Computed values

When MgCd3Zn2Se6 (P3m1) is calculated with DFT (PBEsol), the atomic volume is 25.8 Å^3/atom.
When Sr2NiAgSi6 (Amm2) is calculated with DFT (PBEsol), the theoretical band gap is 0.00 eV.
We ran HSE06 hybrid DFT on Al4NPSbAs (I-4) and found that its effective mass of electrons is 0.28 m0.
We ran r2SCAN meta-GGA on LaGdCo6B4 (P6/mmm) and found that its net magnetic moment μ is 0.75 μB per atom.